Crystal, Space group, Theory, Remark, Result
orthorhombic AgP2O6, "Cmcm, No. 63", r2SCAN meta-GGA, -, "upper limit of the phonon spectrum 1253 cm-1; ω_LO,max at Γ 1253 cm-1; average phonon frequency ⟨ω⟩ 500 cm-1; first-moment Debye temperature 959 K; maximum phonon gap 117 cm-1; vibrational zero-point energy 92.9 meV/atom"
tetragonal Co4Ni, "I4/m, No. 87", r2SCAN meta-GGA, -, upper limit of the phonon spectrum 279 cm-1; average phonon frequency ⟨ω⟩ 198 cm-1; first-moment Debye temperature 381 K; maximum phonon gap 0 cm-1; vibrational zero-point energy 36.9 meV/atom; constant-volume specific heat capacity at 298 K 0.391 kJ/(kg K)
monoclinic MnPtS4, "C2/m, No. 12", r²SCAN+rVV10, "may be too low, without LO-TO splitting", upper limit of the phonon spectrum 365 cm-1
Ga2TeSeS, Cc, r²SCAN+rVV10, -, "upper limit of the phonon spectrum 405 cm-1; ω_LO,max at Γ 405 cm-1; average phonon frequency ⟨ω⟩ 168 cm-1; first-moment Debye temperature 323 K; maximum phonon gap 113 cm-1; vibrational zero-point energy 31.3 meV/atom"
rhombohedral Rb2LiGaF6, "R-3m, No. 166", r2SCAN meta-GGA, -, "upper limit of the phonon spectrum 554 cm-1; ω_LO,max at Γ 554 cm-1; average phonon frequency ⟨ω⟩ 240 cm-1; first-moment Debye temperature 461 K; maximum phonon gap 26 cm-1; vibrational zero-point energy 44.7 meV/atom"
rhombohedral SnP2Se3S3, "R3, No. 146", r²SCAN+rVV10, -, "upper limit of the phonon spectrum 571 cm-1; ω_LO,max at Γ 558 cm-1; average phonon frequency ⟨ω⟩ 225 cm-1; first-moment Debye temperature 432 K; maximum phonon gap 68 cm-1; vibrational zero-point energy 41.9 meV/atom"
Mn2P2S7, C2, r2SCAN meta-GGA, -, "upper limit of the phonon spectrum 626 cm-1; ω_LO,max at Γ 619 cm-1; average phonon frequency ⟨ω⟩ 256 cm-1; first-moment Debye temperature 491 K; maximum phonon gap 52 cm-1; vibrational zero-point energy 47.6 meV/atom"
monoclinic Sr2BN2I, "P21/m, No. 11", r2SCAN meta-GGA, -, "upper limit of the phonon spectrum 1773 cm-1; ω_LO,max at Γ 1773 cm-1; average phonon frequency ⟨ω⟩ 349 cm-1; first-moment Debye temperature 669 K; maximum phonon gap 635 cm-1; vibrational zero-point energy 64.9 meV/atom"
orthorhombic ZnSnSbP, "I212121, No. 24", r²SCAN+rVV10, "may be too low, without LO-TO splitting", upper limit of the phonon spectrum 319 cm-1
rhombohedral MnGe2Se4, "R-3m, No. 166", r²SCAN+rVV10, -, upper limit of the phonon spectrum 263 cm-1; average phonon frequency ⟨ω⟩ 139 cm-1; first-moment Debye temperature 267 K; maximum phonon gap 11 cm-1; vibrational zero-point energy 25.9 meV/atom; constant-volume specific heat capacity at 298 K 0.324 kJ/(kg K)
paramontroseite VO2, Pnma, r²SCAN+U, "has imaginary modes; may be too low, without LO-TO splitting", upper limit of the phonon spectrum 650 cm-1
cubic BaSrAuAs, "F-43m, No. 216", r²SCAN+rVV10, -, "upper limit of the phonon spectrum 156 cm-1; ω_LO,max at Γ 156 cm-1; average phonon frequency ⟨ω⟩ 84 cm-1; first-moment Debye temperature 162 K; maximum phonon gap 6 cm-1; vibrational zero-point energy 15.7 meV/atom"
monoclinic Cs2Li3I5, "C2/m, No. 12", r²SCAN+rVV10, -, "upper limit of the phonon spectrum 334 cm-1; ω_LO,max at Γ 334 cm-1; average phonon frequency ⟨ω⟩ 111 cm-1; first-moment Debye temperature 214 K; maximum phonon gap 78 cm-1; vibrational zero-point energy 20.7 meV/atom"
cubic Cd3BeS4, "P-43m, No. 215", r2SCAN meta-GGA, -, "upper limit of the phonon spectrum 494 cm-1; ω_LO,max at Γ 492 cm-1; average phonon frequency ⟨ω⟩ 219 cm-1; first-moment Debye temperature 421 K; maximum phonon gap 118 cm-1; vibrational zero-point energy 40.8 meV/atom"
orthorhombic CuInZrSe3, "Cmcm, No. 63", r2SCAN meta-GGA, -, "upper limit of the phonon spectrum 244 cm-1; ω_LO,max at Γ 244 cm-1; average phonon frequency ⟨ω⟩ 121 cm-1; first-moment Debye temperature 233 K; maximum phonon gap 0 cm-1; vibrational zero-point energy 22.6 meV/atom"
orthorhombic SrZr4N6, "Cmcm, No. 63", r2SCAN meta-GGA, -, upper limit of the phonon spectrum 834 cm-1; average phonon frequency ⟨ω⟩ 349 cm-1; first-moment Debye temperature 669 K; maximum phonon gap 13 cm-1; vibrational zero-point energy 64.9 meV/atom; constant-volume specific heat capacity at 298 K 0.396 kJ/(kg K)
monoclinic Cu2HgSnTe2Se2, "C2, No. 5", r²SCAN+rVV10, "may be too low, without LO-TO splitting", upper limit of the phonon spectrum 224 cm-1
Ti4GeSi7, P-1, r2SCAN meta-GGA, -, upper limit of the phonon spectrum 456 cm-1; average phonon frequency ⟨ω⟩ 279 cm-1; first-moment Debye temperature 535 K; maximum phonon gap 17 cm-1; vibrational zero-point energy 51.9 meV/atom; constant-volume specific heat capacity at 298 K 0.555 kJ/(kg K)
delafossite CoPdO2, "R-3m, No. 166", r²SCAN+U, "may be too low, without LO-TO splitting", upper limit of the phonon spectrum 740 cm-1
Be2(BO3)(OH)·H2O, P1, r²SCAN+rVV10, -, "upper limit of the phonon spectrum 3634 cm-1; ω_LO,max at Γ 3634 cm-1; average phonon frequency ⟨ω⟩ 905 cm-1; first-moment Debye temperature 1737 K; maximum phonon gap 881 cm-1; vibrational zero-point energy 168.4 meV/atom"
MgIrF6, R-3, r2SCAN meta-GGA, -, "upper limit of the phonon spectrum 664 cm-1; ω_LO,max at Γ 664 cm-1; average phonon frequency ⟨ω⟩ 303 cm-1; first-moment Debye temperature 581 K; maximum phonon gap 21 cm-1; vibrational zero-point energy 56.3 meV/atom"
tetragonal BaY2MnS5, "I4/mcm, No. 140", r2SCAN meta-GGA, -, "upper limit of the phonon spectrum 418 cm-1; ω_LO,max at Γ 414 cm-1; average phonon frequency ⟨ω⟩ 175 cm-1; first-moment Debye temperature 336 K; maximum phonon gap 75 cm-1; vibrational zero-point energy 32.6 meV/atom"
monoclinic BaMnSe2, "P21/c, No. 14", r²SCAN+rVV10, -, "upper limit of the phonon spectrum 270 cm-1; ω_LO,max at Γ 270 cm-1; average phonon frequency ⟨ω⟩ 124 cm-1; first-moment Debye temperature 238 K; maximum phonon gap 11 cm-1; vibrational zero-point energy 23.1 meV/atom"
MgCd7O8, P3m1, r2SCAN meta-GGA, -, "upper limit of the phonon spectrum 543 cm-1; ω_LO,max at Γ 532 cm-1; average phonon frequency ⟨ω⟩ 273 cm-1; first-moment Debye temperature 523 K; maximum phonon gap 67 cm-1; vibrational zero-point energy 50.7 meV/atom"